DFT results

With r2SCAN+rVV10, we obtain for ZnAl4As4Se in R3m a bulk modulus of 75 GPa.
Calculations on V3Ga2N in P4132 with r2SCAN yield a bulk modulus of 215 GPa.